HSEsol predicts that the (11-20) ordered MgSe0.25Te0.75 surface [R3m] (8.9 Å thick film) has a calculated electronic band gap of 3.28 eV.